compound; symmetry; case; functional; remark; result
MgHfZrAg; P4mm; (110) surface, 4.5 Å film; r2SCAN meta-GGA; -; "mean nearest-neighbour (NN) spacing 2.834 angstrom; separation of the film's two opposite outermost atomic planes 2.201 angstrom; minimum distance between any two atoms 2.781 angstrom"
V2Pd2C; R-3m; (10-11) surface, 9.8 Å film; r2SCAN meta-GGA; -; "mean nearest-neighbour (NN) spacing 2.244 angstrom; separation of the film's two opposite outermost atomic planes 8.753 angstrom; minimum distance between any two atoms 1.967 angstrom"
Rh3 W1; Pmmn; (100)-oriented surface, slab thickness = 4.3 Å; r2SCAN meta-GGA; -; "mean nearest-neighbour (NN) spacing 2.501 angstrom; separation of the film's two opposite outermost atomic planes 2.182 angstrom; minimum distance between any two atoms 2.499 angstrom"
B11 TiAu; -; (100)-oriented surface, slab thickness = 8.3 Å; r2SCAN meta-GGA; -; "mean nearest-neighbour (NN) spacing 2.670 angstrom; separation of the film's two opposite outermost atomic planes 6.627 angstrom; minimum distance between any two atoms 2.636 angstrom"
Ag4 La5; C2/m; (010)-oriented surface, slab thickness = 4.0 Å; r2SCAN meta-GGA; -; "mean nearest-neighbour (NN) spacing 3.037 angstrom; separation of the film's two opposite outermost atomic planes 2.831 angstrom; minimum distance between any two atoms 2.921 angstrom"
Co1 Fe2 Mn1; -; (11-20) film, thickness ≈ 7 Å, Re substituted for the outermost Mn; DFT (PBEsol); doubtful; "mean nearest-neighbour (NN) spacing 2.365 angstrom; out-of-plane distance between the outermost atoms 6.163 angstrom; minimum distance d_min from a substitution site to any atom in the rest of the slab 2.366 angstrom"
Co1 Ru7; P-6m2; (11-20)-oriented surface, slab thickness = 4.0 Å; DFT (PBEsol); -; "mean nearest-neighbour (NN) spacing 2.424 angstrom; separation of the film's two opposite outermost atomic planes 2.459 angstrom; minimum distance between any two atoms 2.246 angstrom"
AuAg4In; -; (100) film, about 13 Å thick (on the ordered crystal's own axes), with Pd for the outermost Ag; DFT (PBEsol); -; "mean nearest-neighbour (NN) spacing 2.732 angstrom; out-of-plane distance between the outermost atoms 11.00 angstrom; minimum distance d_min from a substitution site to any atom in the rest of the slab 2.651 angstrom"
Ca1 Ni5 Sc4; P4/mmm; (110)-oriented surface, slab thickness = 9.0 Å; r2SCAN meta-GGA; -; "mean nearest-neighbour (NN) spacing 2.570 angstrom; separation of the film's two opposite outermost atomic planes 7.568 angstrom; minimum distance between any two atoms 2.426 angstrom"
As1 In2 Sb1; Pmc21; (110)-oriented surface, slab thickness = 3.9 Å; r2SCAN meta-GGA; -; "mean nearest-neighbour (NN) spacing 2.658 angstrom; separation of the film's two opposite outermost atomic planes 2.355 angstrom; minimum distance between any two atoms 2.609 angstrom"
Mo2 Ni1 Ru3; P3m1; (11-20)-oriented surface, slab thickness = 8.1 Å; r2SCAN meta-GGA; -; "mean nearest-neighbour (NN) spacing 2.526 angstrom; separation of the film's two opposite outermost atomic planes 6.708 angstrom; minimum distance between any two atoms 2.357 angstrom"
tetratantalum hafnium pentacarbide; I4/m; (001)-oriented surface, slab thickness = 6.7 Å; r2SCAN meta-GGA; -; "mean nearest-neighbour (NN) spacing 2.165 angstrom; separation of the film's two opposite outermost atomic planes 4.631 angstrom; minimum distance between any two atoms 2.081 angstrom"
Bi1 Cs1 Rb1 Tl1; Imm2; (010)-oriented surface, slab thickness = 15.7 Å; r2SCAN meta-GGA; -; "mean nearest-neighbour (NN) spacing 3.424 angstrom; separation of the film's two opposite outermost atomic planes 13.58 angstrom; minimum distance between any two atoms 3.052 angstrom"
La1 Ni2 Sc1 Si2; -; (11-20) film, around 8 Å in thickness, indices relative to the ordered structure's axes, outermost La exchanged for Ce; DFT (PBEsol); -; "mean nearest-neighbour (NN) spacing 2.487 angstrom; out-of-plane distance between the outermost atoms 6.279 angstrom; minimum distance d_min from a substitution site to any atom in the rest of the slab 2.946 angstrom"
As3 B1 Ga3 N1; Cm; (010)-oriented surface, slab thickness = 7.3 Å; r2SCAN meta-GGA; -; "mean nearest-neighbour (NN) spacing 1.998 angstrom; separation of the film's two opposite outermost atomic planes 6.735 angstrom; minimum distance between any two atoms 1.409 angstrom"
Ag1 Sb1 Sn2; R-3m; (11-20)-oriented surface, slab thickness = 6.3 Å; r2SCAN meta-GGA; -; "mean nearest-neighbour (NN) spacing 2.824 angstrom; separation of the film's two opposite outermost atomic planes 4.320 angstrom; minimum distance between any two atoms 2.711 angstrom"
Ir3Rh; Pm-3m; (111) surface, 13.2 Å film; r2SCAN meta-GGA; -; "mean nearest-neighbour (NN) spacing 2.673 angstrom; separation of the film's two opposite outermost atomic planes 10.99 angstrom; minimum distance between any two atoms 2.662 angstrom"
TiRh2; Pnma; (010) surface, 8.2 Å film; r2SCAN meta-GGA; -; "mean nearest-neighbour (NN) spacing 2.484 angstrom; separation of the film's two opposite outermost atomic planes 6.096 angstrom; minimum distance between any two atoms 2.438 angstrom"
C1 Mn2 Sc2 Si2; I4/mmm; (100)-oriented surface, slab thickness = 7.5 Å; r2SCAN meta-GGA; -; "mean nearest-neighbour (NN) spacing 2.193 angstrom; separation of the film's two opposite outermost atomic planes 6.302 angstrom; minimum distance between any two atoms 1.899 angstrom"
SrMg2CrN4; Pmn21; (110) surface, 8.8 Å film; HSE06 hybrid DFT; -; "mean nearest-neighbour (NN) spacing 1.887 angstrom; separation of the film's two opposite outermost atomic planes 8.242 angstrom; minimum distance between any two atoms 1.673 angstrom"
Cd2 Hg3 Te5; Imm2; (100)-oriented surface, slab thickness = 4.6 Å; HSE06 hybrid DFT; -; "mean nearest-neighbour (NN) spacing 2.756 angstrom; separation of the film's two opposite outermost atomic planes 2.828 angstrom; minimum distance between any two atoms 2.750 angstrom"
ScZr5N6; C2/m; (010) surface, 9.6 Å film; r2SCAN meta-GGA; -; "mean nearest-neighbour (NN) spacing 2.207 angstrom; separation of the film's two opposite outermost atomic planes 7.904 angstrom; minimum distance between any two atoms 2.153 angstrom"
V2Al3; -; (100) film, about 9 Å thick ({310} on the underlying cubic axes), with Ga for the outermost Al; DFT (PBEsol); -; "mean nearest-neighbour (NN) spacing 2.529 angstrom; out-of-plane distance between the outermost atoms 7.603 angstrom; minimum distance d_min from a substitution site to any atom in the rest of the slab 2.516 angstrom"
BaScIrO6; P312; (11-20) surface, 8.0 Å film; r2SCAN meta-GGA; -; "mean nearest-neighbour (NN) spacing 1.931 angstrom; separation of the film's two opposite outermost atomic planes 8.192 angstrom; minimum distance between any two atoms 1.691 angstrom"